Relaxed structures from a DFT study of CH3O adsorbed on Ru(0001) precovered with 1.3 dmbd per nm²

They can include metastable forms and reference structures, such as a clean host or a free molecule. Learned potentials proposed many of the starting structures, and made any amorphous part.

A slab (C13H23ORu100), relaxed in rev-vdW-DF2 with the first 50 atoms held:
137
Lattice="13.5531 0 0 -6.7765 11.7373 0 0 0 25" pbc="T T F"
Ru 0 1.565 6
Ru 2.711 1.565 6
Ru 5.421 1.565 6
Ru 8.132 1.565 6
Ru 10.842 1.565 6
Ru -1.355 3.912 6
Ru 1.355 3.912 6
Ru 4.066 3.912 6
Ru 6.777 3.912 6
Ru 9.487 3.912 6
Ru -2.711 6.26 6
Ru 0 6.26 6
Ru 2.711 6.26 6
Ru 5.421 6.26 6
Ru 8.132 6.26 6
Ru -4.066 8.607 6
Ru -1.355 8.607 6
Ru 1.355 8.607 6
Ru 4.066 8.607 6
Ru 6.776 8.607 6
Ru -5.421 10.955 6
Ru -2.711 10.955 6
Ru 0 10.955 6
Ru 2.711 10.955 6
Ru 5.421 10.955 6
Ru 1.355 0.782 8.138
Ru 4.066 0.782 8.138
Ru 6.777 0.782 8.138
Ru 9.487 0.782 8.138
Ru 12.198 0.782 8.138
Ru 0 3.13 8.138
Ru 2.711 3.13 8.138
Ru 5.421 3.13 8.138
Ru 8.132 3.13 8.138
Ru 10.843 3.13 8.138
Ru -1.355 5.477 8.138
Ru 1.355 5.477 8.138
Ru 4.066 5.477 8.138
Ru 6.777 5.477 8.138
Ru 9.487 5.477 8.138
Ru -2.711 7.825 8.138
Ru 0 7.825 8.138
Ru 2.711 7.825 8.138
Ru 5.421 7.825 8.138
Ru 8.132 7.825 8.138
Ru -4.066 10.172 8.138
Ru -1.355 10.172 8.138
Ru 1.355 10.172 8.138
Ru 4.066 10.172 8.138
Ru 6.777 10.172 8.138
Ru -0.001 10.952 10.236
Ru -0.001 1.57 10.28
Ru 2.704 1.566 10.255
Ru 5.427 1.557 10.281
Ru 8.123 1.569 10.293
Ru 10.848 1.575 10.266
Ru -1.355 3.913 10.273
Ru 1.348 3.916 10.285
Ru 4.059 3.921 10.272
Ru 6.788 3.916 10.285
Ru 9.486 3.913 10.284
Ru -2.715 6.268 10.27
Ru 0.005 6.259 10.273
Ru 2.708 6.265 10.27
Ru 5.429 6.261 10.261
Ru 8.126 6.267 10.273
Ru -4.068 8.607 10.273
Ru -1.361 8.595 10.272
Ru 1.357 8.609 10.28
Ru 4.075 8.597 10.298
Ru 6.768 8.605 10.268
Ru -5.413 10.974 10.273
Ru -2.712 10.96 10.289
Ru 2.698 10.951 10.269
Ru 5.421 10.961 10.257
Ru 1.34 0.813 12.335
Ru 9.533 0.796 12.346
Ru -0.007 3.132 12.339
Ru 8.163 3.149 12.334
Ru 2.688 3.155 12.34
Ru 5.402 3.173 12.341
Ru 10.836 3.179 12.338
Ru 6.785 5.446 12.34
Ru -1.36 5.481 12.338
Ru 1.361 5.481 12.343
Ru 4.029 5.5 12.318
Ru 9.509 5.457 12.332
Ru -2.67 7.805 12.329
Ru 0.003 7.788 12.335
Ru 2.682 7.827 12.335
Ru -1.364 10.138 12.349
Ru 1.35 10.146 12.347
Ru -4.069 10.194 12.348
Ru 4.04 10.199 12.326
Ru 6.823 10.215 12.335
Ru 6.79 0.77 12.434
Ru 12.192 0.781 12.352
Ru 5.392 7.825 12.428
Ru 8.135 7.843 12.406
Ru 4.073 0.802 12.452
O 10.862 0.013 13.895
C 4.298 2.25 14.141
C 8.007 9.324 14.125
C -0.176 11.063 14.1
H 5.147 3.027 14.246
H -1.023 10.285 14.239
H 7.119 10.007 14.331
C 6.202 0.672 14.503
C 4.714 0.908 14.521
C 7.853 7.927 14.547
H -4.647 9.827 14.543
H 3.398 2.666 14.633
H 7.05 5.2 14.617
C 6.512 7.348 14.624
C 5.311 8.124 14.597
H 0.739 10.637 14.569
H 5.363 9.191 14.829
H 4.417 7.639 15
H 5.364 5.578 15.113
H -3.628 7.786 15.143
C 6.401 5.935 15.152
H 9.062 6.245 15.249
C 10.889 0.087 15.316
H 2.827 0.372 15.447
H 8.108 1.203 15.388
C 8.954 7.33 15.397
C 7.038 1.411 15.528
H 6.905 2.501 15.452
H -2.711 10.827 15.529
C 3.904 0.177 15.573
H 10.831 1.142 15.631
H 3.259 11.263 15.731
H 5.053 11.388 15.691
H 6.742 5.906 16.204
H 8.756 7.513 16.471
H 4.198 0.519 16.584
H 6.751 1.105 16.553

A slab (C13H23ORu100), relaxed in rev-vdW-DF2 with the first 50 atoms held:
137
Lattice="13.5531 0 0 -6.7765 11.7373 0 0 0 25" pbc="T T F"
Ru 0 1.565 6
Ru 2.711 1.565 6
Ru 5.421 1.565 6
Ru 8.132 1.565 6
Ru 10.842 1.565 6
Ru -1.355 3.912 6
Ru 1.355 3.912 6
Ru 4.066 3.912 6
Ru 6.777 3.912 6
Ru 9.487 3.912 6
Ru -2.711 6.26 6
Ru 0 6.26 6
Ru 2.711 6.26 6
Ru 5.421 6.26 6
Ru 8.132 6.26 6
Ru -4.066 8.607 6
Ru -1.355 8.607 6
Ru 1.355 8.607 6
Ru 4.066 8.607 6
Ru 6.776 8.607 6
Ru -5.421 10.955 6
Ru -2.711 10.955 6
Ru 0 10.955 6
Ru 2.711 10.955 6
Ru 5.421 10.955 6
Ru 1.355 0.782 8.138
Ru 4.066 0.782 8.138
Ru 6.777 0.782 8.138
Ru 9.487 0.782 8.138
Ru 12.198 0.782 8.138
Ru 0 3.13 8.138
Ru 2.711 3.13 8.138
Ru 5.421 3.13 8.138
Ru 8.132 3.13 8.138
Ru 10.843 3.13 8.138
Ru -1.355 5.477 8.138
Ru 1.355 5.477 8.138
Ru 4.066 5.477 8.138
Ru 6.777 5.477 8.138
Ru 9.487 5.477 8.138
Ru -2.711 7.825 8.138
Ru 0 7.825 8.138
Ru 2.711 7.825 8.138
Ru 5.421 7.825 8.138
Ru 8.132 7.825 8.138
Ru -4.066 10.172 8.138
Ru -1.355 10.172 8.138
Ru 1.355 10.172 8.138
Ru 4.066 10.172 8.138
Ru 6.777 10.172 8.138
Ru -1.355 3.91 10.236
Ru -0.003 10.954 10.239
Ru 0.002 1.568 10.292
Ru 2.706 1.566 10.254
Ru 5.429 1.557 10.279
Ru 8.121 1.572 10.295
Ru 10.839 1.56 10.262
Ru 1.35 3.915 10.289
Ru 4.061 3.919 10.271
Ru 6.794 3.924 10.273
Ru 9.479 3.917 10.284
Ru -2.7 6.255 10.278
Ru -0.002 6.26 10.275
Ru 2.71 6.263 10.278
Ru 5.423 6.264 10.274
Ru 8.12 6.264 10.257
Ru -4.069 8.614 10.275
Ru -1.35 8.6 10.271
Ru 1.359 8.608 10.283
Ru 4.068 8.602 10.281
Ru 6.77 8.61 10.283
Ru 5.433 10.949 10.264
Ru -5.416 10.965 10.274
Ru -2.711 10.963 10.274
Ru 2.698 10.952 10.267
Ru 12.2 0.737 12.342
Ru 1.339 0.77 12.336
Ru 9.521 0.786 12.34
Ru 2.686 3.149 12.341
Ru 10.819 3.125 12.337
Ru 5.418 3.181 12.347
Ru 8.126 3.15 12.34
Ru 1.387 5.495 12.338
Ru 4.067 5.518 12.334
Ru 6.758 5.474 12.337
Ru 0.03 7.806 12.329
Ru 2.701 7.826 12.336
Ru 5.419 7.823 12.341
Ru 8.107 7.848 12.343
Ru -2.72 7.861 12.342
Ru 1.347 10.14 12.345
Ru -4.095 10.206 12.333
Ru -1.364 10.152 12.344
Ru 4.071 10.185 12.349
Ru 6.827 10.161 12.334
Ru 4.077 0.808 12.439
Ru 6.79 0.772 12.443
Ru 0.025 3.129 12.353
Ru -1.328 5.461 12.447
Ru 9.495 5.5 12.442
O 4.081 11.726 13.891
C 4.277 2.267 14.129
C -1.561 3.998 14.097
C -3.845 6.94 14.142
C -0.193 11.084 14.115
H 11.127 3.228 14.215
H -1.038 10.302 14.238
H 5.121 3.046 14.252
H -2.996 7.713 14.256
C 6.174 0.686 14.515
C 4.685 0.922 14.512
C -1.954 5.341 14.51
C 10.112 5.591 14.513
H 3.369 2.679 14.61
H -0.658 3.56 14.575
H 8.805 7.356 14.627
H 0.721 10.662 14.586
C 4.129 11.685 15.314
H 2.78 0.39 15.4
H 8.072 1.219 15.412
H 9.395 3.754 15.441
H 8.207 5.074 15.408
H -0.051 5.822 15.432
C 3.851 0.176 15.534
C 7.001 1.433 15.54
H 6.869 2.522 15.456
C 9.276 4.844 15.533
C -1.118 6.061 15.549
H -1.221 7.154 15.467
H -2.794 10.824 15.454
H 5.055 11.183 15.634
H 10.886 0.977 15.711
H 3.259 11.126 15.695
H 4.142 0.48 16.558
H 6.705 1.134 16.565
H 9.576 5.135 16.558
H -1.436 5.766 16.567

A slab (C13H23ORu100), relaxed in rev-vdW-DF2 with the first 50 atoms held:
137
Lattice="13.5531 0 0 -6.7765 11.7373 0 0 0 25" pbc="T T F"
Ru 0 1.565 6
Ru 2.711 1.565 6
Ru 5.421 1.565 6
Ru 8.132 1.565 6
Ru 10.842 1.565 6
Ru -1.355 3.912 6
Ru 1.355 3.912 6
Ru 4.066 3.912 6
Ru 6.777 3.912 6
Ru 9.487 3.912 6
Ru -2.711 6.26 6
Ru 0 6.26 6
Ru 2.711 6.26 6
Ru 5.421 6.26 6
Ru 8.132 6.26 6
Ru -4.066 8.607 6
Ru -1.355 8.607 6
Ru 1.355 8.607 6
Ru 4.066 8.607 6
Ru 6.776 8.607 6
Ru -5.421 10.955 6
Ru -2.711 10.955 6
Ru 0 10.955 6
Ru 2.711 10.955 6
Ru 5.421 10.955 6
Ru 1.355 0.782 8.138
Ru 4.066 0.782 8.138
Ru 6.777 0.782 8.138
Ru 9.487 0.782 8.138
Ru 12.198 0.782 8.138
Ru 0 3.13 8.138
Ru 2.711 3.13 8.138
Ru 5.421 3.13 8.138
Ru 8.132 3.13 8.138
Ru 10.843 3.13 8.138
Ru -1.355 5.477 8.138
Ru 1.355 5.477 8.138
Ru 4.066 5.477 8.138
Ru 6.777 5.477 8.138
Ru 9.487 5.477 8.138
Ru -2.711 7.825 8.138
Ru 0 7.825 8.138
Ru 2.711 7.825 8.138
Ru 5.421 7.825 8.138
Ru 8.132 7.825 8.138
Ru -4.066 10.172 8.138
Ru -1.355 10.172 8.138
Ru 1.355 10.172 8.138
Ru 4.066 10.172 8.138
Ru 6.777 10.172 8.138
Ru 0 10.947 10.228
Ru -0.01 1.564 10.258
Ru 2.713 1.561 10.25
Ru 5.429 1.556 10.289
Ru 8.13 1.567 10.268
Ru 10.849 1.569 10.277
Ru -1.364 3.921 10.271
Ru 1.348 3.922 10.265
Ru 4.06 3.914 10.291
Ru 6.788 3.914 10.285
Ru 9.486 3.913 10.286
Ru -2.715 6.27 10.273
Ru 0 6.258 10.272
Ru 2.713 6.263 10.268
Ru 5.425 6.264 10.262
Ru 8.127 6.268 10.274
Ru -4.066 8.607 10.274
Ru -1.36 8.598 10.272
Ru 1.36 8.61 10.28
Ru 4.078 8.597 10.274
Ru 6.77 8.607 10.27
Ru -5.411 10.969 10.289
Ru -2.713 10.964 10.296
Ru 2.709 10.951 10.282
Ru 5.418 10.962 10.268
Ru 9.532 0.802 12.334
Ru 12.164 0.761 12.333
Ru 0.008 3.121 12.34
Ru 8.168 3.14 12.335
Ru 10.835 3.135 12.337
Ru 2.673 3.166 12.329
Ru 6.788 5.447 12.336
Ru -1.364 5.487 12.335
Ru 1.367 5.522 12.332
Ru 4.031 5.498 12.322
Ru 9.507 5.459 12.332
Ru -2.666 7.805 12.333
Ru 0.003 7.777 12.332
Ru 2.694 7.825 12.33
Ru -1.371 10.133 12.348
Ru 4.045 10.19 12.323
Ru 6.789 10.228 12.345
Ru 1.333 0.832 12.359
Ru 6.818 0.763 12.41
Ru 5.414 3.155 12.355
Ru 5.396 7.829 12.439
Ru 8.135 7.847 12.407
Ru -4.062 10.19 12.352
Ru 1.402 10.16 12.36
Ru 4.122 0.8 12.487
O 1.202 2.348 13.917
C -0.078 10.966 14.034
C 7.997 9.319 14.123
C 4.444 2.168 14.217
H -0.936 10.2 14.208
H 5.299 2.939 14.276
H 7.118 10.017 14.322
C 6.348 0.574 14.488
C 4.866 0.826 14.549
C 7.816 7.928 14.546
H -4.648 9.809 14.539
H 0.848 10.512 14.474
H 6.975 5.222 14.608
C 6.458 7.375 14.618
C 5.272 8.171 14.607
H 3.565 2.579 14.727
H 5.331 9.24 14.83
H 4.37 7.697 15.005
H 5.287 5.613 15.086
C 6.327 5.962 15.139
H -3.677 7.759 15.171
C 0.863 2.394 15.303
H 8.993 6.229 15.26
H 8.284 1.022 15.351
C 8.897 7.314 15.409
H 2.995 0.214 15.467
C 7.223 1.263 15.513
H -0.074 1.841 15.475
H 7.122 2.358 15.461
H -2.511 10.711 15.527
C 4.075 0.055 15.589
H 0.728 3.445 15.607
H 1.671 1.939 15.899
H 6.657 5.923 16.195
H 6.943 0.944 16.536
H 8.685 7.497 16.481
H 4.362 0.389 16.605

A slab (C13H23ORu100), relaxed in rev-vdW-DF2 with the first 50 atoms held:
137
Lattice="13.5531 0 0 -6.7765 11.7373 0 0 0 25" pbc="T T F"
Ru 0 1.565 6
Ru 2.711 1.565 6
Ru 5.421 1.565 6
Ru 8.132 1.565 6
Ru 10.842 1.565 6
Ru -1.355 3.912 6
Ru 1.355 3.912 6
Ru 4.066 3.912 6
Ru 6.777 3.912 6
Ru 9.487 3.912 6
Ru -2.711 6.26 6
Ru 0 6.26 6
Ru 2.711 6.26 6
Ru 5.421 6.26 6
Ru 8.132 6.26 6
Ru -4.066 8.607 6
Ru -1.355 8.607 6
Ru 1.355 8.607 6
Ru 4.066 8.607 6
Ru 6.776 8.607 6
Ru -5.421 10.955 6
Ru -2.711 10.955 6
Ru 0 10.955 6
Ru 2.711 10.955 6
Ru 5.421 10.955 6
Ru 1.355 0.782 8.138
Ru 4.066 0.782 8.138
Ru 6.777 0.782 8.138
Ru 9.487 0.782 8.138
Ru 12.198 0.782 8.138
Ru 0 3.13 8.138
Ru 2.711 3.13 8.138
Ru 5.421 3.13 8.138
Ru 8.132 3.13 8.138
Ru 10.843 3.13 8.138
Ru -1.355 5.477 8.138
Ru 1.355 5.477 8.138
Ru 4.066 5.477 8.138
Ru 6.777 5.477 8.138
Ru 9.487 5.477 8.138
Ru -2.711 7.825 8.138
Ru 0 7.825 8.138
Ru 2.711 7.825 8.138
Ru 5.421 7.825 8.138
Ru 8.132 7.825 8.138
Ru -4.066 10.172 8.138
Ru -1.355 10.172 8.138
Ru 1.355 10.172 8.138
Ru 4.066 10.172 8.138
Ru 6.777 10.172 8.138
Ru -2.708 10.956 10.233
Ru 0.001 1.569 10.28
Ru 2.714 1.554 10.292
Ru 5.416 1.564 10.284
Ru 8.129 1.57 10.283
Ru 10.84 1.568 10.262
Ru -1.351 3.908 10.273
Ru 1.357 3.914 10.268
Ru 4.065 3.918 10.269
Ru 6.771 3.916 10.269
Ru 9.487 3.908 10.281
Ru -2.708 6.253 10.255
Ru 0.003 6.253 10.277
Ru 2.703 6.254 10.27
Ru 5.42 6.258 10.267
Ru 8.132 6.253 10.275
Ru -4.062 8.62 10.278
Ru -1.36 8.598 10.287
Ru 1.35 8.611 10.27
Ru 4.068 8.607 10.287
Ru 6.766 8.612 10.279
Ru -5.421 10.952 10.272
Ru 0.018 10.958 10.273
Ru 2.702 10.953 10.262
Ru 5.43 10.954 10.27
Ru 1.319 0.782 12.327
Ru 6.807 0.807 12.333
Ru -0.032 3.121 12.327
Ru 2.714 3.09 12.335
Ru 5.444 3.108 12.328
Ru 8.118 3.145 12.336
Ru 10.848 3.165 12.335
Ru 6.789 5.432 12.327
Ru 9.49 5.437 12.344
Ru -1.355 5.46 12.329
Ru -0.004 7.829 12.326
Ru 8.105 7.801 12.349
Ru 2.708 7.874 12.345
Ru -1.308 10.172 12.348
Ru 1.323 10.151 12.334
Ru 4.073 10.222 12.347
Ru 6.787 10.153 12.331
Ru 4.067 0.798 12.355
Ru 9.492 0.771 12.359
Ru 12.203 0.784 12.359
Ru 1.322 5.481 12.435
Ru 4.072 5.488 12.407
Ru -2.737 7.817 12.445
Ru 5.433 7.846 12.353
Ru -4.063 10.202 12.448
O 10.852 0.011 13.878
C 3.933 6.974 14.118
C -2.672 10.745 14.099
C -4.085 7.299 14.151
H -1.575 10.39 14.232
H 8.372 7.648 14.259
H 3.043 7.659 14.315
H 2.949 2.855 14.544
C 3.768 5.581 14.541
H 4.832 7.478 14.537
C -3.12 8.323 14.516
C -3.645 9.736 14.507
H 4.029 0.009 14.578
C 2.418 5.007 14.608
C 1.221 5.787 14.611
H 9.559 6.311 14.639
H 1.27 6.854 14.852
H 0.33 5.293 15.008
H 1.274 3.225 15.077
C 2.31 3.584 15.105
H 4.97 3.896 15.248
H 5.827 5.442 15.173
C 4.074 11.733 15.304
C 4.855 4.979 15.405
H -1.731 6.926 15.416
H -1.154 8.607 15.416
H -5.008 11.149 15.424
C -2.047 7.974 15.528
H 7.968 9.472 15.459
C -4.688 10.104 15.543
H 10.842 1.032 15.676
H 3.175 11.204 15.659
H 4.979 11.215 15.661
H 2.676 3.524 16.148
H 4.637 5.151 16.478
H -2.433 8.11 16.556
H -4.276 9.977 16.564
